Calculated properties

Within transition-state theory on r2SCAN+rVV10, the reaction [C5H9O2]* + MoCl5 → Cl* + [C5H9O2]MoCl4 at a full inhibitor layer of pivalic acid (bound by tBuCOOH + OH* → C5H9O2* + H2O; 3.6 per nm²), less one molecule per cell, on amorphous Al2O3 with 7.2 OH per nm² (1.11 nm² cell, gas at 10 Pa) (remark: not checked against measurements; from a constrained structure, not a true saddle; one patch of a glass that a learned potential made; the slab has a lower form; with estimated vibrations) is found to have a log10 of the frequency factor for reaction of the adsorbed molecule in s⁻¹ at 400 °C of 10.3 and a log10 of the first-order rate constant for reaction of the adsorbed species, in s⁻¹, at 400 °C of 1.7.
The reaction O-H* + Hf(MeCp)2Me2 → O-Hf(MeCp)Me2* + MeCpH (Hf(MeCp)2Me2 = dimethylbis(methylcyclopentadienyl)hafnium) on amorphous HfO2 with 6.7 OH per nm² (1.19 nm² cell, gas at 10 Pa) was studied in transition-state theory on r2SCAN+rVV10 (remark: this method missed its lab check on sticking probabilities; a lower path may exist; crowded by its periodic images; one patch of a glass that a learned potential made; with estimated vibrations), where its log10 of the frequency factor for reaction of the adsorbed molecule in s⁻¹ at 250 °C equals 11.6 and its log10 of the first-order rate constant for reaction of the adsorbed species, in s⁻¹, at 250 °C equals -0.9.
Within transition-state theory on r2SCAN+rVV10, the reaction Hf(MeCp)2Me(OMe) → Hf(MeCp)2(OMe)* + Me* (Hf(MeCp)2Me(OMe) = methoxo(methyl)bis(methylcyclopentadienyl)hafnium) at a full inhibitor layer of butylphosphonic acid (bound by BuPO3H2 → PC4H10O3* + ½ H2; 5.7 per nm²), less one molecule per cell, on clean (0001) surface of ruthenium (1.57 nm² supercell, gas pressure 10 Pa) (remark: not checked against measurements; a surface atom is drawn up, over an unknown barrier; from a constrained structure, not a true saddle; the reference layer relaxed to a lower form; with estimated vibrations) is found to have a log10 of the frequency factor for reaction of the adsorbed molecule in s⁻¹ at 250 °C of 10.4 and a log10 of the first-order rate constant for reaction of the adsorbed species, in s⁻¹, at 250 °C of -61.8.
Within transition-state theory on r2SCAN+rVV10, the reaction [C2H3O2]* + Ru(EtCp)(NC4H4) → EtCp* + [C2H3O2]Ru(NC4H4) (Ru(EtCp)(NC4H4) = (ethylcyclopentadienyl)(pyrrolyl)ruthenium) at a full inhibitor layer of acetic acid (bound by AcOH + OH* → C2H3O2* + H2O; 3.4 per nm²), less one molecule per cell, on a-SiO2 with an OH site density of 4.1 sites/nm² (1.45 nm² supercell, gas pressure 10 Pa) (remark: not checked against measurements; from a constrained structure, not a true saddle; one patch of a glass that a learned potential made; the slab has a lower form; with estimated vibrations) is found to have a log10 of the frequency factor for reaction of the adsorbed molecule in s⁻¹ at 250 °C of 12.1 and a log10 of the first-order rate constant for reaction of the adsorbed species, in s⁻¹, at 250 °C of -21.6.